DFT results

compound & system & theory & remark & Voronoi atomic spin population ρ [electrons] \\
\hline
elemental silicon-I & (C$_{\mathrm{Si}}$–v$_{\mathrm{Si}}$) defect complex, charge +1, spin 1/2, about C3v symmetry, nucleus: Si with 1 C at 1.91 Å and 3 Si at 2.38 to 2.41 Å, 1.91 Å from the atom with the most spin, mean of 3 alike & PBEsol on HSE06 geometries & sensitive to the k-mesh & 0.013 \\